Calculated properties

compound; symmetry; system; method; remark; thin-film resistivity at 295 K and 5 nm thickness [μΩ·cm]; thin-film resistivity at 295 K and 10 nm thickness [μΩ·cm]; thin-film resistivity at 295 K and 20 nm thickness [μΩ·cm]
ordered PtCd0.5Zn0.5; P4/mmm, tetragonal; (001)-oriented single crystal, current in the (001) plane at 90° to [100], completely diffuse boundary scattering at the surfaces; r2SCAN + a Boltzmann size-effect model; "not checked against measurements; its bulk resistivity comes from a calculation that missed its lab check"; 19.6; 12.4; 8.25
Mg; I4/mmm, tetragonal; (001)-oriented single crystal, current in the (001) plane at 90° to [100], completely diffuse boundary scattering at the surfaces; r2SCAN + a Boltzmann size-effect model; "in this method it relaxed into a higher symmetry; the lattice has imaginary phonons at 295 K in one or more functionals"; 9.99; 7.11; 5.33
NiSi; Pmmn, orthorhombic; (011) surface on top, [100] current flow, single-crystal, purely diffuse surfaces, a the shorter of the a and b axes; r2SCAN + a Boltzmann size-effect model; "not checked against measurements; its bulk resistivity comes from a calculation that missed its lab check"; 24.6; 18.2; 14.7
NbRh3; P63/mmc, hexagonal; (0001)-oriented single crystal, current in the (0001) plane at 90° to [11-20], completely diffuse boundary scattering at the surfaces; r2SCAN + a Boltzmann size-effect model; "not checked against measurements; its bulk resistivity comes from a calculation that missed its lab check"; 18.6; 15.2; 13.3